Calculated properties

* Si(111), with one H on each top Si atom, band of the Si-H stretch of SiH bonded to three Si (one mode per cell) at the reacting site before the step Si-H* + HfCl4 → Si-HfCl3* + HCl, 1.2 nm² cell: r²SCAN+rVV10 harmonic wavenumber 2143 cm-1, anharmonic wavenumber (Morse estimate) 2062 cm-1, harmonic wavenumber with D in place of H 1541 cm-1
* alpha-quartz SiO2 in P3221, B on Si's site next to a vacancy of O, charge +1, C1 symmetry, local vibrational mode: the 4th highest of 4, in a phonon gap: DFT-r2SCAN (remark: its lab check passed, but had no case like this; may lie within the host's longitudinal optical band) harmonic wavenumber 912 cm-1, harmonic wavenumber (¹⁰B in place of ¹¹B at the defect's B) 918 cm-1